First-principles data

VHgBr4 (C2/m) was studied in r²SCAN+D3(BJ) (remark: not the ground state), where its average distance from the Hg site to its 6 nearest neighbors equals 2.827 Å.
Within DFT (r2SCAN), Mg2Hg4TeSSe4 (C2/m, no. 12) is found to have an average distance from the Hg site to its 6 nearest neighbors of 2.889 Å.
Within DFT (r2SCAN), MgPbHgSnTe4 (P2/m) is found to have an average distance from the Hg site to its 6 nearest neighbors of 3.067 Å.
Within DFT (r2SCAN), ordered Mg0.75Hg0.25O (C2/m, no. 12) is found to have an average distance from the Hg site to its 6 nearest neighbors of 2.368 Å.
Mg2Hg4S3Se3 (P2/m, no. 10) was studied in DFT (r2SCAN), where its average distance from the Hg site to its 6 nearest neighbors equals 2.820 Å.